When a (001) slab of Sc₂ZnN in Cmcm, No. 63 (thickness t = 13.3 Å) is calculated with HSE06 (remark: doubtful: it includes the strain energy of another functional's geometry), the surface energy γ is 1.43 J m-2.
When a (110) slab of Ti₂ZnAl in P4/mmm, No. 123 (thickness t = 3.9 Å) is calculated with LDA (remark: doubtful: it includes the strain energy of another functional's geometry), the surface energy γ is 2.14 J m-2.
When a (0001) slab of Ru in R3̄m, No. 166 (thickness t = 4.3 Å) is calculated with OFR2, the surface energy γ is 2.70 J m-2.
When the (100) surface of CrB-type VB in Cmcm (7.5 Å film) is calculated with LDA, the surface energy γ is 5.03 J m-2.
When the (001) surface of AgCu3 in Imma (14.7 Å film) is calculated with PBEsol, the surface energy γ is 1.24 J m-2.
When the (001) surface of Ti2MoC3 in Pnma (9.1 Å film) is calculated with LDA (remark: doubtful: it includes the strain energy of another functional's geometry), the surface energy γ is 3.75 J m-2.
When a (001) slab of ordered Sc₀.₅Al₀.₅N in P4/nmm, No. 129 (thickness t = 8.4 Å) is calculated with r2SCAN, the surface energy γ is 1.07 J m-2.
When a (001) slab of K₄InBr₅ in I4/m, No. 87 (thickness t = 13.1 Å) is calculated with MS-B86bl (remark: doubtful: it includes the strain energy of another functional's geometry), the surface energy γ is 0.05 J m-2.